Simulation summary

At the r2SCAN meta-GGA level, Y3Ru2Ge2 (#57) shows a states at the Fermi level per eV per atom of its element (Y 4d) of 0.38, a states at the Fermi level per eV per atom of its element (Ru 4d) of 0.41, a states at the Fermi level per eV per atom of its element (Ge 4s) of 0.015 and a states at the Fermi level per eV per atom of its element (Ge 4p) of 0.23.

According to r2SCAN meta-GGA, Y2RhIr3Ge4 (#115) has a states at the Fermi level per eV per atom of its element (Y 4d) of 0.66, a states at the Fermi level per eV per atom of its element (Rh 4d) of 0.33, a states at the Fermi level per eV per atom of its element (Ir 5d) of 0.43, a states at the Fermi level per eV per atom of its element (Ge 4s) of 0.035 and a states at the Fermi level per eV per atom of its element (Ge 4p) of 0.32.

According to r2SCAN meta-GGA, YCoZn (#12) has a states at the Fermi level per eV per atom of its element (Y 4d) of 0.68, a states at the Fermi level per eV per atom of its element (Co 3d) of 0.48 and a states at the Fermi level per eV per atom of its element (Zn 3d) of 0.008.

At the r2SCAN meta-GGA level, CoNiP6 (#12) shows a states at the Fermi level per eV per atom of its element (Co 3d) of 0.65, a states at the Fermi level per eV per atom of its element (Ni 3d) of 0.87 and a states at the Fermi level per eV per atom of its element (P 3p) of 0.24.

At the r2SCAN meta-GGA level, HfMn4B2 (#65) shows a states at the Fermi level per eV per atom of its element (Hf 5d) of 0.27, a states at the Fermi level per eV per atom of its element (Mn 3d) of 0.50 and a states at the Fermi level per eV per atom of its element (B 2p) of 0.13.

At the r2SCAN meta-GGA level, Mg2Au3Zn4 (#12) shows a states at the Fermi level per eV per atom of its element (Au 5d) of 0.036 and a states at the Fermi level per eV per atom of its element (Zn 3d) of 0.004.

At the r2SCAN meta-GGA level, Sc6SbP2S3 (C2/m) shows a states at the Fermi level per eV per atom of its element (Sc 3d) of 0.63, a states at the Fermi level per eV per atom of its element (Sb 5s) of 0.004, a states at the Fermi level per eV per atom of its element (Sb 5p) of 0.13, a states at the Fermi level per eV per atom of its element (P 3p) of 0.048 and a states at the Fermi level per eV per atom of its element (S 3p) of 0.058.

At the r2SCAN+U level, SrLaMn2O6 (#44) shows a states at the Fermi level per eV per atom of its element (Sr 4d) of 0.003, a states at the Fermi level per eV per atom of its element (La 5d) of 0.005, a states at the Fermi level per eV per atom of its element (La 4f) of 0.001, a states at the Fermi level per eV per atom of its element (Mn 3d) of 0.30 and a states at the Fermi level per eV per atom of its element (O 2p) of 0.062.